First-principles data

m-WO3(001), clean surface, etch step *W + *OH + HF(g) → *W-F + H2O(g) (HF turning OH into H2O; once the site has reacted with 1 HF), cell area 1.08 nm² by HSE06-D3(BJ)//r2SCAN+rVV10 (remark: not checked against measurements; a better way to the gas may need less) -> product desorption energy 2.02 eV